Simulation summary

Sc2SiTe4 [C2/m] was studied in r2SCAN+rVV10, where its magnetic moment per atom equals 0.00 μ_B/atom.